filled skutterudite YOs4P12 was studied in MACE-MPA-0 (machine-learned potential), where its longitudinal speed of sound in a polycrystal equals 6.631 km/s, its transverse speed of sound in a polycrystal equals 3.711 km/s and its elastic Debye temperature equals 492.7 K.